Simulation summary

hexagonal lanthanum oxide (P-3m1, #164), vacancy–vacancy complex (V_O–V_O), charge -2, spin 1, on the O site with 6 La at a mean 2.73 Å and the O site with 4 La at a mean 2.39 Å, about Cs symmetry, nucleus: La with 6 O at 2.35 to 2.77 Å, 3.74 Å from the atom with the most spin; r²SCAN on HSE06 geometries (remark: hardly checked against measurements for such a metal; the orbital term is left out, and may be large; the isotropic part lacks core polarization); ¹³⁹La isotropic hyperfine coupling constant 68.7 MHz; b(¹³⁹La) (A∥ = a_iso + 2b) 8.25 MHz